Al4 Cu1 Rh2 [P4/mmm] by r2SCAN meta-GGA → E_f -0.70 eV per atom